Simulation summary

| Crystal | Symmetry | Case | Functional | Mean atomic volume [Å^3/atom] |
|---|---|---|---|---|
| C$_{3}$H$_{12}$InN | R3m, no. 160 | at p = 3 GPa | rVV10 | 9 |